Simulation summary

Task: estimate the DFT-r2SCAN result for an interstitial O₂ molecule in amorphous In-Ga-Zn oxide (In:Ga:Zn = 2:1:3) (adjacent to a void, where the 0 charge state is a spin-triplet O₂ molecule with one O coordinated to Zn at 2.15 Å and the other to no cation) (remark: a learned potential made the glass; not checked against measurements, and a related check on crystals missed; one site in one model; in a larger cell the conduction band may take its electrons).
Answer: trap depth Ec − Et (2-/0) 0.12 eV and trap depth Ec − Et (2-/1-) -0.10 eV

Q: What does ωB97M-V without VV10//ωB97X-D3(BJ) give for gaseous IrClBr2 (name: dibromochloroiridium)?
A: The molecular dipole moment is 0.74 D.

Task: estimate the r2SCAN on r2SCAN+rVV10 geometries result for a surface Si atom (bonded to 3 O, and to F of the adsorbate; 2.3 Å below the adsorbate-free surface's top heavy atom) beside reacted WF6 (split into CH3F5W (with CH3 from the slab, with no bond to the surface) and F (on Si)) on α-cristobalite-type SiO₂(101) with 4.9 CH₃/nm² attached to surface silicon atoms (coverage = 0.61/nm2) (remark: other products may be lower).
Answer: ground-state Bader charge of Si 3.24 e and atoms-in-molecules (AIM) charge on Si with the core vacancy present and its charge counted 3.54 e

Q: What does r2SCAN + SOC + Boltzmann transport with a constant mean free path give for CsHg₂ [Imma, #74] (relaxed using the r2SCAN functional, a the shortest axis and c the longest) (remark: the same calculation in r2SCAN missed its lab check; a component's sign depends on the scattering that is assumed)?
A: The ordinary Hall coefficient R0 at 295 K in a weak field parallel to a (negative for electron-like carriers) is -3.68 ×10⁻¹⁰ m³/C, the ordinary RH (B ∥ b, B → 0, 295 K) is -3.67 ×10⁻¹⁰ m³/C, the low-field ordinary RH (295 K, H ∥ c) is 3.05 ×10⁻¹⁰ m³/C and the orientationally averaged weak-field ordinary Hall coefficient at 295 K is -1.43 ×10⁻¹⁰ m³/C.